First-principles data

With WC, we obtain for trigonal Au3Ag3In2 [No. 156] (remark: doubtful: it includes the strain energy of another functional's geometry) an energy of formation of 0.04 eV per atom. With DFT-LDA, we obtain for Mn2Fe4GeGa [Amm2] (remark: doubtful: it includes the strain energy of another functional's geometry) an energy of formation of -0.07 eV per atom. Calculations on orthorhombic Ba3Al2Sn2 [No. 71] with GGA-PBEsol yield an energy of formation of -0.55 eV per atom. With MACE-MPA-0 (machine-learned potential), we obtain for monoclinic HfZrCoSi2 [No. 12] an energy of formation of -0.89 eV per atom. Calculations on hexagonal TaVGe [No. 189] with GGA-PBEsol yield an energy of formation of -0.39 eV per atom. With GGA-PBEsol, we obtain for monoclinic WInO4 [No. 14] an energy of formation of -1.87 eV per atom. With mBEEF, we obtain for Sc2Ti2CBi2 [I4/mmm] (remark: doubtful: it includes the strain energy of another functional's geometry) an energy of formation of -0.69 eV per atom. With OFR2, we obtain for tetragonal Hf2FeIr2CoGa2 [No. 115] (remark: doubtful: it includes the strain energy of another functional's geometry) an energy of formation of -0.65 eV per atom. With HSE, we obtain for trigonal CsScMnBr6 [No. 149] an energy of formation of -1.82 eV per atom. Calculations on orthorhombic In4GaP4Sb [No. 44] with SevenNet-0 (machine-learned potential) yield an energy of formation of -0.20 eV per atom. With r²SCAN, we obtain for hexagonal ScNi2Sb [No. 194] an energy of formation of -0.61 eV per atom. Calculations on orthorhombic TiIr2Al8 [No. 71] with BEEF-vdW yield an energy of formation of -0.59 eV per atom. Calculations on trigonal Pb4Cd2Se5Te [No. 164] with GGA-PBEsol yield an energy of formation of -0.48 eV per atom. With r2SCAN+rVV10, we obtain for Pb3Sn2S3Se2 [I4mm] an energy of formation of -0.60 eV per atom. Calculations on cubic Hf3ZrCo4Ni4In4 [No. 215] with r2SCAN+rVV10 (remark: doubtful: it includes the strain energy of another functional's geometry) yield an energy of formation of -0.40 eV per atom. With r²SCAN, we obtain for tetragonal TiAlN [No. 119] an energy of formation of -0.86 eV per atom. Calculations on monoclinic ZrMoTiSe3Te3 [No. 8] with SCAN+rVV10 (remark: doubtful: it includes the strain energy of another functional's geometry) yield an energy of formation of -0.76 eV per atom. With r²SCAN, we obtain for triclinic Tl2SiSe3 [No. 2] an energy of formation of -0.57 eV per atom. With optB86b-vdW, we obtain for rhombohedral PbSnPo2 [No. 166] (remark: doubtful: it includes the strain energy of another functional's geometry) an energy of formation of -0.22 eV per atom. With optB88-vdW, we obtain for Hf2TiSi2 [P4/mbm] an energy of formation of -0.74 eV per atom. Calculations on tetragonal VCr4Ir5 [No. 123] with DFT-LDA (remark: doubtful: it includes the strain energy of another functional's geometry) yield an energy of formation of -0.22 eV per atom. With GGA-PBEsol, we obtain for tetragonal Cu2InGa5P4S4 [No. 121] an energy of formation of -0.46 eV per atom. Calculations on rhombohedral PtNi2Sn4 [No. 166] with r2SCAN+rVV10 (remark: doubtful: it includes the strain energy of another functional's geometry) yield an energy of formation of -0.33 eV per atom. With GGA-PBEsol, we obtain for orthorhombic Ir4MgCd2Si [No. 38] an energy of formation of -0.11 eV per atom.